Simulation summary

When NiPt2 (Cmcm) is calculated with r2SCAN+SOC, the magnetic anisotropy constant K is 2.76 MJ/m³, the E_MAE is 0.72 meV per magnetic atom, the μ₀H_a is 16 T, the hardness parameter κ is 4.34 and the theoretical limit of the magnetic energy product (BH)_max is 37 kJ/m³.

When Fe2MnAl (Immm) is calculated with r2SCAN+SOC, the magnetic anisotropy constant K is 0.18 MJ/m³ and the E_MAE is 0.019 meV per magnetic atom.

We ran r2SCAN+SOC on V5MoRu4 (P4/mmm) and found that its magnetic anisotropy constant K is 0.031 MJ/m³ and its E_MAE is 0.0087 meV per magnetic atom.

We ran r2SCAN+SOC on ZrMn4P2 (P4_2/mnm) and found that its magnetic anisotropy constant K is 0.73 MJ/m³ and its E_MAE is 0.11 meV per magnetic atom.

We ran r2SCAN+SOC on Hf5Co4In (P4/mmm) and found that its magnetic anisotropy constant K is 0.61 MJ/m³ and its E_MAE is 0.16 meV per magnetic atom.

When CoPd3 (P6_3/mmc) is calculated with r2SCAN+SOC, the magnetic anisotropy constant K is 1.88 MJ/m³, the E_MAE is 0.67 meV per magnetic atom, the μ₀H_a is 7.5 T, the hardness parameter κ is 2.43 and the theoretical limit of the magnetic energy product (BH)_max is 79 kJ/m³. As measured, Co0.25Pd0.75 (alloy, Fm-3m) has a magnetic anisotropy constant of 0.07 MJ/m³ (perpendicular film anisotropy Ku = MsHk/2, 50 nm sputtered film on MgO seed, nominal composition, approximate).

We ran r2SCAN+SOC on α-FeF3 and found that its magnetic anisotropy constant K is -0.0089 MJ/m³ and its E_MAE is -0.0029 meV per magnetic atom.

When Zr3Co7Ni2 (R-3m) is calculated with r2SCAN+SOC, the magnetic anisotropy constant K is 0.39 MJ/m³, the E_MAE is 0.055 meV per magnetic atom, the μ₀H_a is 1.5 T, the hardness parameter κ is 1.10 and the theoretical limit of the magnetic energy product (BH)_max is 80 kJ/m³.

When TaFe2Al5 (I4/mmm) is calculated with r2SCAN+SOC, the magnetic anisotropy constant K is 0.12 MJ/m³ and the E_MAE is 0.043 meV per magnetic atom.

When Sc4CoAu3 (P4/mmm) is calculated with r2SCAN+SOC, the magnetic anisotropy constant K is -0.34 MJ/m³ and the E_MAE is -0.31 meV per magnetic atom.

When NiPt (P4/nmm) is calculated with r2SCAN+SOC, the magnetic anisotropy constant K is 3.18 MJ/m³, the E_MAE is 0.52 meV per magnetic atom, the μ₀H_a is 17 T, the hardness parameter κ is 4.32 and the theoretical limit of the magnetic energy product (BH)_max is 43 kJ/m³.

When V7Sn (I4/mmm) is calculated with r2SCAN+SOC, the magnetic anisotropy constant K is 0.059 MJ/m³ and the E_MAE is 0.0085 meV per magnetic atom.

We ran r2SCAN+SOC on Zr2FeIn (P4/mmm) and found that its magnetic anisotropy constant K is -0.22 MJ/m³ and its E_MAE is -0.11 meV per magnetic atom.

When Sc3Co7B2 (R-3m) is calculated with r2SCAN+SOC, the magnetic anisotropy constant K is -0.51 MJ/m³ and the E_MAE is -0.065 meV per magnetic atom.

When Fe3Ni2Pd3 (Pmmm) is calculated with r2SCAN+SOC, the magnetic anisotropy constant K is 0.45 MJ/m³, the E_MAE is 0.058 meV per magnetic atom, the μ₀H_a is 0.84 T, the hardness parameter κ is 0.56 and the theoretical limit of the magnetic energy product (BH)_max is 363 kJ/m³.

When calcite-type FeBO3 (R-3c) is calculated with r2SCAN+SOC, the magnetic anisotropy constant K is -0.12 MJ/m³ and the E_MAE is -0.033 meV per magnetic atom.

When MnNb2S6 (C2/m) is calculated with r2SCAN+SOC, the magnetic anisotropy constant K is 0.032 MJ/m³ and the E_MAE is 0.035 meV per magnetic atom.

We ran r2SCAN+SOC on Mn2Pd3Cu2 (C2/m) and found that its magnetic anisotropy constant K is 0.13 MJ/m³ and its E_MAE is 0.040 meV per magnetic atom.

We ran r2SCAN+SOC on Pd2Pt (I4/mmm) and found that its magnetic anisotropy constant K is 0.51 MJ/m³ and its E_MAE is 0.048 meV per magnetic atom.

When La2Fe3Co (R-3m) is calculated with r2SCAN+SOC, the magnetic anisotropy constant K is -0.39 MJ/m³ and the E_MAE is -0.065 meV per magnetic atom.

We ran r2SCAN+SOC on Hf3Fe8Zn (R3m) and found that its magnetic anisotropy constant K is 0.16 MJ/m³, its E_MAE is 0.021 meV per magnetic atom, its μ₀H_a is 0.37 T and its theoretical limit of the magnetic energy product (BH)_max is 206 kJ/m³.

We ran r2SCAN+SOC on TiCoSn (Pnma) and found that its magnetic anisotropy constant K is 0.22 MJ/m³ and its E_MAE is 0.070 meV per magnetic atom.

We ran r2SCAN+SOC on Cu2TcI6 (R-3) and found that its magnetic anisotropy constant K is -1.22 MJ/m³ and its E_MAE is -2.2 meV per magnetic atom.

When TaCoNi2 (I4/mmm) is calculated with r2SCAN+SOC, the magnetic anisotropy constant K is 0.44 MJ/m³ and the E_MAE is 0.13 meV per magnetic atom.

When ScMgNi10 (Pmmm) is calculated with r2SCAN+SOC, the magnetic anisotropy constant K is 0.62 MJ/m³, the E_MAE is 0.058 meV per magnetic atom, the μ₀H_a is 4.5 T, the hardness parameter κ is 2.55 and the theoretical limit of the magnetic energy product (BH)_max is 24 kJ/m³.

We ran r2SCAN+SOC on AgMnTaS4 (Imma) and found that its magnetic anisotropy constant K is 0.12 MJ/m³ and its E_MAE is 0.11 meV per magnetic atom.

When CoNiGe (P6_3/mmc) is calculated with r2SCAN+SOC, the magnetic anisotropy constant K is 0.17 MJ/m³ and the E_MAE is 0.037 meV per magnetic atom.

When LiCr2N3 (Cmcm) is calculated with r2SCAN+SOC, the magnetic anisotropy constant K is 0.062 MJ/m³ and the E_MAE is 0.012 meV per magnetic atom.

When Mn3Rh4Si (I4/mmm) is calculated with r2SCAN+SOC, the magnetic anisotropy constant K is 0.55 MJ/m³, the E_MAE is 0.12 meV per magnetic atom, the μ₀H_a is 0.96 T, the hardness parameter κ is 0.58 and the theoretical limit of the magnetic energy product (BH)_max is 409 kJ/m³.

We ran r2SCAN+SOC on Fe2Ni6Au (C2/m) and found that its magnetic anisotropy constant K is 0.32 MJ/m³, its E_MAE is 0.026 meV per magnetic atom, its μ₀H_a is 0.71 T, its hardness parameter κ is 0.55 and its theoretical limit of the magnetic energy product (BH)_max is 263 kJ/m³.

We ran r2SCAN+SOC on YTiMnGe2 (I-4m2) and found that its magnetic anisotropy constant K is 0.16 MJ/m³ and its E_MAE is 0.095 meV per magnetic atom.

When h-YFeO3 (P6_3/mmc) is calculated with r2SCAN+SOC, the magnetic anisotropy constant K is 0.83 MJ/m³ and the E_MAE is 0.33 meV per magnetic atom. As measured, YFeO3 (orthorhombic perovskite, Pnma) has a magnetic anisotropy constant of 0.053 MJ/m³ (293 K, uniaxial perpendicular anisotropy Ku).